First-principles data

Cd1 N2 Si1 (I-42d, No. 122), +1.2% (001) biaxial strain by HLE17 (remark: doubtful) => hole effective mass (harmonic mean over directions) 1.244 mₑ
Ga8 Ru1 U2 (P4/mmm, No. 123), +2.4% [001] uniaxial strain, lateral dimensions fixed by DFT (PBEsol) (remark: not the ground state) => mean nearest-neighbour (NN) spacing 2.770 Å, minimum distance from U to its nearest neighbors 2.960 Å, maximum first-shell bond length around uranium 3.433 Å